Computed values

Task: estimate the HSE06 hybrid DFT result for PtIr2Cu3 [P-6m2].
Answer: cell volume per atom 13.4 Å^3/atom

Task: estimate the r2SCAN meta-GGA result for rhombohedral Ga₃AlBP₅ [R3m, No. 160] (-1.5% [112̄0] uniaxial strain).
Answer: cell volume per atom 18.5 Å^3/atom

Task: estimate the PET-OMat-S (machine-learned potential) result for orthorhombic InAlPSb [Pmm2, No. 25].
Answer: cell volume per atom 28.0 Å^3/atom

Q: What does PET-MAD-S 1.6+D3(BJ) (machine-learned potential) give for orthorhombic Zn₃Se₂O [Cmc2₁, No. 36]?
A: The cell volume per atom is 18.0 Å^3/atom.